| Crystal | Space group | Theory | Remark | Energy of formation [eV/atom] |
|---|---|---|---|---|
| HgBeS₂ | P6̄m2 | PW91 | doubtful: it includes the strain energy of another functional's geometry | -0.3 |